Computed values

PBEsol on r²SCAN+rVV10 geometries run on slab model of the orthorhombic Pca21 ZrO2 (010) surface (free-standing, 6 cation layers), polar axis c, 2×1 cell, bare, doped with 2 Gd for Zr and 1 O vacancy per 54 Å² cell, dopants in the outermost cation layer (remark: not checked against measurements) finished: solution energy relative to bixbyite Gd2O3 and monoclinic ZrO2 = -0.051 eV per Gd, change in E_vac(dopant side) − E_vac(far side) due to doping = -1.50 eV